{"compound": "C on O's site near the interface of amorphous SiO2 on amorphous InGaZnO4", "system": "1.7 Å into the amorphous InGaZnO4 from interface 1", "method": "r2SCAN", "remark": "one site in one model; one charge is only metastable; the glass itself may hold the carrier; the same calculation in HSE06 missed its lab check", "transition level above valence band of amorphous InGaZnO4 (0/-1) [eV]": 1.74, "transition level above valence band of amorphous InGaZnO4 (-1/-2) [eV]": 2.25}